DFT results

| compound | symmetry | theory | result |
|---|---|---|---|
| ULiKBr6 | P-31c, No. 163 | HSE06 | calculated E_g (direct) 3.14 eV |
| VTa3Sr4O12 | Im-3m, No. 229 | r2SCAN | mean V spin moment together with the spin it induces in its surroundings 1.99 Bohr magnetons |
| LaScNiP2 | P63mc | r2SCAN | modulus of the scandium nuclear quadrupole coupling e²Qq/h 3.70 MHz; highest zero-field quadrupole resonance frequency of the Sc nuclei 0.793 MHz; EFG tensor eigenvalue V_zz for Ni 0.89 ×10²¹ V/m²; quadrupole asymmetry parameter for nickel 0.00; modulus of the nickel nuclear quadrupole coupling e²Qq/h 3.50 MHz; highest zero-field quadrupole resonance frequency of the Ni nuclei 1.75 MHz |
| VMgCaF6 | P-31c, No. 163 | r2SCAN+U | band gap pressure coefficient 29.3 meV/GPa; calculated band-gap deformation potential dE_g/d ln V -2.29 eV; calculated direct-gap volume deformation potential a_V -2.31 eV; normalized volume derivative of the magnetic moment, (V/M)(dM/dV) 0.01; B 78.2 GPa |
| ZnNiHf4 | P4/mcc, No. 124 | r2SCAN | bandwidth of hyperbolic dispersion 0.00 eV; average interband dielectric loss factor ε″ over the 800–2500 nm band 49 |
| NiZr6Si2 | P-62m, No. 189 | r2SCAN | occupation n_4d per Zr atom 3.1; mean energy of the filled zirconium 4d states measured from the Fermi level -1.56 eV; occupation n_3d per Ni atom 8.7; mean energy of the filled nickel 3d states measured from the Fermi level -2.58 eV; occupation n_3p per Si atom 3.1; mean energy of the filled silicon 3p states measured from the Fermi level -2.50 eV |
| Li2SnN2 | P-3m1 | r2SCAN | VB1–VB2 splitting 0.00 eV |
| AuCuSi | F-43m, No. 216 | r2SCAN | interband ε_2 at 0.5 eV 35; interband ε_2 at 0.75 eV 33; interband ε_2 at 1 eV 10; interband ε_2 at 1.25 eV 4.7; interband ε_2 at 1.5 eV 2.7; interband ε_2 at 2 eV 1.1 |